Calculated properties

Q: What does r²SCAN give for Al3 Nb1 (space group I4/mmm, #139) (D022 structure, under a constant hydrostatic tension of 2 GPa, in tension along [001], other stresses relaxed, stress and strain counted from the hydrostatic state)?
A: The lowest phonon frequency at 12.5% tensile strain (small-supercell wavevectors, translational modes excluded, negative if imaginary) is 2.39 THz and the lowest phonon frequency at 15% tensile strain (small-supercell wavevectors, translational modes excluded, negative if imaginary) is 1.18 THz.

Q: What does r²SCAN give for Be1 Se1 (space group F4̄3m, #216) (in shear on (111) along [-1-12], other stresses relaxed)?
A: The frequency of the softest non-translational phonon mode in a small supercell under 28% shear strain (negative values denote imaginary modes) is 2.46 THz.

Task: estimate the r²SCAN result for Hf1 O2 (space group Pca2₁, #29) (polar orthorhombic structure, axes b < c < a, in tension along [100], other stresses relaxed).
Answer: lowest phonon frequency at 4.4% tensile strain (small-supercell wavevectors, translational modes excluded, negative if imaginary) 2.89 THz

Q: What does r²SCAN give for Al1 As1 (space group F4̄3m, #216) (in tension along [211], other stresses relaxed)?
A: The lowest phonon frequency at 17.5% tensile strain (small-supercell wavevectors, translational modes excluded, negative if imaginary) is 1.55 THz.

Task: estimate the r²SCAN result for Rh2 Si1 (space group Pnma, #62) (Co2Si-type structure, axes b < a < c, in tension along [010], other stresses relaxed) (remark: past the first instability in r2SCAN).
Answer: lowest phonon frequency at 12.5% tensile strain (small-supercell wavevectors, translational modes excluded, negative if imaginary) -1.41 THz, lowest phonon frequency at 15% tensile strain (small-supercell wavevectors, translational modes excluded, negative if imaginary) -2.28 THz and lowest phonon frequency at 17.5% tensile strain (small-supercell wavevectors, translational modes excluded, negative if imaginary) -2.90 THz

Q: What does r²SCAN give for B2 Hf1 (space group P6/mmm, #191) (AlB2-type structure, in shear on (10-10) along [-12-10], other stresses relaxed)?
A: The frequency of the softest non-translational phonon mode in a small supercell under 17.5% shear strain (negative values denote imaginary modes) is 3.58 THz.

Task: estimate the r²SCAN result for N2 O1 Si2 (space group Cmc2₁, #36) (sinoite structure, axes c < b < a, in shear on (001) along [110], other stresses relaxed).
Answer: lowest zone-center optical phonon frequency at 26.2% shear strain (negative if imaginary) 3.43 THz

Q: What does r²SCAN give for HfN (space group Fm-3m) (in shear on (110) along [1-10], other stresses relaxed)?
A: The frequency of the softest non-translational phonon mode in a small supercell under 7% shear strain (negative values denote imaginary modes) is 2.35 THz.

Q: What does r²SCAN give for Al2 Pt1 (space group Fm3̄m, #225) (fluorite-type structure, in uniaxial strain normal to (111), lateral lattice held)?
A: The lowest phonon frequency at 18% tensile strain (small-supercell wavevectors, translational modes excluded, negative if imaginary) is 0.79 THz.

Task: estimate the r²SCAN result for IrO2 (space group P42/mnm) (rutile-type structure, in shear on (110) along [001], other stresses relaxed) (remark: past the first instability in r2SCAN).
Answer: frequency of the softest non-translational phonon mode in a small supercell under 31.5% shear strain (negative values denote imaginary modes) 1.58 THz